DFT results

Si0.5Ge0.5(100)-(2×1), with one H on each dimer atom, GeH4 adsorbed, 1.22 nm² cell by r²SCAN+rVV10 (remark: one random arrangement of the alloy) → nearest-neighbor distance from the molecule's Ge to surface H 3.10 Å
Si(100)-(2×1), with one H on each dimer atom, GeCl4 adsorbed, 1.18 nm² cell by r²SCAN+rVV10 → nearest-neighbor distance from the molecule's Ge to surface H 3.10 Å